DFT results

CoMnN$_2$ (cobalt manganese nitride) [R$\bar{3}$m]
functional: DFT-r2SCAN
rigidity modulus: 138 GPa
tensile modulus: 351 GPa